Computed values

We ran PBEsol on ZnS (space group F-43m) (at 12 GPa) and found that its crystal density is 4.728 g/cm³, its mean nearest-neighbour distance is 2.232 Å and its shortest interatomic distance involving Zn is 2.232 Å. As measured, ZnS (zincblende, F-43m) at ambient pressure has a density of 4.08 g/cm³ (theoretical (fully dense)). When In2AsAlN4 (space group Pm) is calculated with PET-OMat-S (machine-learned potential), the incompressibility is 109 GPa. We ran PBEsol on Li2SrSiO4 (space group P3121) and found that its mean atomic volume is 11.3 Å^3/atom. We ran PET-OMAD-S+D3(BJ) (machine-learned potential) on zircon (ZrSiO4) (biaxially strained by +3% in the (100) plane, cell otherwise fixed) and found that its E_strain is 32.23 meV atom⁻¹ and its average in-plane stress (σ_xx + σ_yy)/2 (tensile > 0) is 14.82 GPa.